Simulation summary

rev-vdW-DF2 gives the reaction Mo(CH2CHCH2)Cp(CO)2* → Mo(CH2CHCH2)Cp(CO)* + CO* on Mo(321) precovered with 10.8 H per nm² (supercell area of 1.67 nm²) (remark: the saddle has no imaginary mode on a rigid slab) a Mo-C distance in the transition state (breaking bond) of 2.44 Å, a net Bader charge on the adsorbate in the transition state of -2.21 e and a zero-point correction to the forward barrier of 0.06 eV.